First-principles data

When a surface Cu atom (bonded to 8 Cu, and to Si of the adsorbate; level with the adsorbate-free surface's top heavy atom) beside reacted SiCl4 (split into Cl3Si (on Cu) and Cl (on Cu)) on bare Cu(100) (coverage 0.99 per nm²) is calculated with RPBE ΔSCF on r2SCAN+rVV10 geometries (remark: its lab check passed, but had no case like this; other products may be lower), the Cu 2p3/2 binding energy (referenced to the Fermi level, calibrated to one measured line) is 933.15 eV and the Cu 2p3/2 relative binding energy (substrate line set to zero) is 0.34 eV.